Q: What does PBE+D3(BJ) give for GeS₂Se₂Sn [P2/m]?
A: The lattice parameter a is 5.936 Å, the cell parameter along the b axis is 3.637 Å, the cell parameter along the c axis is 6.299 Å, the mass per unit volume is 5.051 g/cm3, the average nearest-neighbour interatomic distance is 2.522 Å and the β (conventional cell) is 91.83 degrees.

Q: What does PBEsol give for Be₂STe₃Zn₂ [Cm]?
A: The volume is 23 Å³ per atom.

Task: estimate the r2SCAN result for BaCrNaO₃ [Cmce].
Answer: magnetization M 0.0 μB/atom

Q: What does PET-OMat-S (machine-learned potential) give for CdKNbO₆W [F4̄3m] (remark: without LO-TO splitting)?
A: The highest optical phonon frequency at Γ is 753 1/cm.

Q: What does PET-OMat-S (machine-learned potential) give for a sheet of PtSe2?
A: The lowest Γ-point phonon frequency excluding acoustic modes (imaginary reported as negative) is 168.8 1/cm.

Task: estimate the PBE result for SrMgCuAs2 [P3m1] (on the lattice of SrMgCuSb2).
Answer: DOS within ~0.2 eV of EF 0.585 states/eV per atom

Task: estimate the LDA result for MnPS3 [C2/m] (remark: not the ground state; doubtful: it includes the strain energy of another functional's geometry).
Answer: formation energy from the elements -0.4 eV atom⁻¹

Q: What does r2SCAN+D3(BJ) give for Na₆S₄Zn [P6₃mc]?
A: The average electron effective mass is 0.30 m0.

Q: What does CHGNet 0.3.0 (machine-learned potential) give for CFeMn₂Sn [P4/mmm] (uniaxial ε_[100] = +3%, ε⊥ = 0)?
A: The strain energy per atom is 4.659 meV/atom and the uniaxial stress σ (positive in tension) is 4.164 GPa.

Task: estimate the PBEsol result for NbO₈TaY₂ [C2] (-0.75% [001] uniaxial strain).
Answer: calculated smallest direct gap 3.885 eV

Q: What does LDA give for Al₅Cu₄Ni [C2/m] (using the AgCu₄Al₅ cell parameters)?
A: The DOS within ~0.2 eV of EF is 0.257 states/eV per atom.

Q: What does PBE give for HfO₈Si₂Ti [Pm] (under biaxial strain of -1% in the (001) plane)?
A: The strain energy per atom is 2.404 meV/atom and the avg. in-plane stress (+ = tension) is -3.656 GPa.

Q: What does PBEsol give for Co₂Cu₃Ni₃ [P4mm] (under biaxial strain of -1% in the (110) plane)?
A: The volume is 11 Å³ per atom.

Task: estimate the PBEsol result for CHf₃N₃Zr [I4mm].
Answer: formation energy from the elements -1.9 eV atom⁻¹

Q: What does r2SCAN give for ThTc2Si2 [I4/mmm] (+0.8% biaxial strain in the (001) plane)?
A: The DOS within ~0.2 eV of EF is 0.774 states/eV per atom and the avg. in-plane stress (+ = tension) is 1.614 GPa.

Task: estimate the MACE-MPA-0 (machine-learned potential) result for C₃Ge₂Pb₃Sn₂ [P3m1].
Answer: formation energy from the elements 0.8 eV atom⁻¹

Task: estimate the LDA result for Re₄Se₅Te₃ [P3m1] (remark: doubtful).
Answer: largest local magnetic moment (spin contribution) 0.001 μB

Q: What does GW (G₀W₀@PBE) give for AlGa₂InO₆ [R3] (under biaxial strain of +2.4% in the (0001) plane)?
A: The calculated band-gap energy is 3.9 eV.

Task: estimate the PBE result for NbTa2O6 [P-3m1] (+1.2% biaxial strain in the (0001) plane) (remark: without LO-TO splitting).
Answer: highest optical phonon frequency at Γ 588 1/cm

Task: estimate the PBEsol result for BaIn2 [P4/nmm] (-4.5% uniaxial strain along [110]).
Answer: mean transverse normal strain 0.960 %

Q: What does PET-MAD-S 1.6 (machine-learned potential) give for Pb2ZrSnO6 [Fm-3m]?
A: The volume is 14 Å³ per atom.

Task: estimate the PBE result for MoN₃NbZr [P2₁/m] (uniaxial ε_[001] = +2%, ε⊥ = 0).
Answer: calculated band-gap energy 0.0 eV

Q: What does GFN1-xTB (tight binding) give for AlAs₄Ga₃ [P3m1] (under biaxial strain of +0.5% in the (0001) plane)?
A: The strain energy per atom is 0.463 meV/atom and the avg. in-plane stress (+ = tension) is 0.614 GPa.

Q: What does PBEsol give for Ge₂Si [P3m1] (under biaxial strain of +4.5% in the (0001) plane)?
A: The lattice parameter a is 4.138 Å, the cell parameter along the c axis is 9.523 Å, the mass per unit volume is 4.077 g/cm3, the average nearest-neighbour interatomic distance is 2.432 Å, the shortest bond length from Si to its first coordination sphere is 2.410 Å and the distance from silicon to the furthest atom in its first coordination sphere is 2.497 Å.